AlB₂N₂P (space group I-4m2), ε_[001] = +3%, uniaxial
functional: DD-RSH-CAM
theoretical band gap: 2.37 eV

ZnIn₂SiP₄ (space group I-42m)
functional: HSE
lowest optical phonon at the zone centre (negative if imaginary): 86.93 cm⁻¹

LaAg3Si2 (space group Cmmm)
functional: GGA-PBEsol
lowest optical phonon at the zone centre (negative if imaginary): 55.11 cm⁻¹
electron-phonon coupling constant λ: 0.627
electrons' mean free path at 300 K: 6.227 nm

WPt₂Ni (space group I4/mmm), keeping the WRu₂Ni lattice
functional: PET-OMat-S (machine-learned potential)
lowest optical phonon at the zone centre (negative if imaginary): 130.2 cm⁻¹

BN (space group Fmm2), +2% biaxial strain in the (010) plane
functional: HSE
theoretical band gap: 4.50 eV
experiment: unstrained BN (hexagonal, P63/mmc): band gap 6.4 eV (approximate)

BaB₂SiSe₆ (space group P1)
functional: PET-MAD-S 1.6 (machine-learned potential)
volume: 22.8 Å³/atom

CdHgZn₂Se₄ (space group Amm2)
functional: r²SCAN
volume: 25.8 Å³/atom

Sr₆HfO₈ (space group Fm-3m)
functional: GGA-PBEsol
remark: doubtful
hole mass (harmonic mean over directions): 1.271 m_e